BaCuAsS4 in I-4, Se substituting for S, 6.25% Se by HSE06 -> calculated largest Eg near the Fermi energy 2.372 eV, calculated E_LUMO − E_HOMO 2.372 eV